Simulation summary

MgNaSbO4 [Imma] was studied in r²SCAN, where its density equals 4.43 g/cm³, its energy above competing phases equals 51 meV/atom and its cohesive energy equals 4.46 eV/atom.

BeB2P3 [Imm2] was studied in r²SCAN, where its density equals 2.70 g/cm³, its energy above competing phases equals 127 meV/atom, its cohesive energy equals 4.70 eV/atom and its states at Fermi level equals 0.16 per eV per atom.

Within r²SCAN, AlIr3La2 [R-3m] is found to have a density of 12.72 g/cm³, an energy above competing phases of 13 meV/atom, a cohesive energy of 6.34 eV/atom and a states at Fermi level of 0.34 per eV per atom.

GeAs2S [Pmmn] was studied in r2SCAN+D4, where its density equals 4.63 g/cm³ and its energy above competing phases equals 31 meV/atom.

ZrO5C4 [P1] was studied in r2SCAN+rVV10, where its density equals 2.85 g/cm³ and its cohesive energy equals 6.51 eV/atom.

Within r2SCAN+rVV10, AgCsBrCl [P4/nmm] is found to have a density of 4.47 g/cm³, an energy above competing phases of 16 meV/atom and a cohesive energy of 3.06 eV/atom.

NpPaO6 [Fm-3m] was studied in PBEsol, where its density equals 6.55 g/cm³.

PtAlSi [Pnma] was studied in PBE, where its density equals 8.32 g/cm³, its energy above competing phases equals -31 meV/atom, its cohesive energy equals 5.24 eV/atom and its states at Fermi level equals 0.29 per eV per atom.

SrAcPt2P2 [P21] was studied in r²SCAN, where its density equals 9.49 g/cm³, its energy above competing phases equals 51 meV/atom, its cohesive energy equals 5.23 eV/atom and its states at Fermi level equals 0.53 per eV per atom.

BeScC [P-6m2] was studied in r²SCAN, where its density equals 3.58 g/cm³, its energy above competing phases equals -44 meV/atom, its cohesive energy equals 5.69 eV/atom and its states at Fermi level equals 0.35 per eV per atom.

Within r²SCAN, potassium metagallate (KGaO2) [Ima2] is found to have a density of 3.80 g/cm³, an energy above competing phases of 27 meV/atom and a cohesive energy of 4.36 eV/atom. Measurements on KGaO2 (Pbca) find a density of 3.78 g/cm³.

Within r²SCAN, Na3ScCl6 [R-3] is found to have a density of 2.13 g/cm³, an energy above competing phases of 6 meV/atom and a cohesive energy of 3.75 eV/atom.